DFT results

| crystal | theory | remark | volumetric mass density [g/cm³] | average nearest-neighbor distance ⟨dNN⟩ [Å] | cell length a [Å] | average distance from the Fe site to its 8 nearest neighbors [Å] |
|---|---|---|---|---|---|---|
| full-Heusler Fe2MnGe | DFT (PBE) | not the ground state | 8.625 | 2.464 | 5.690 | 2.464 |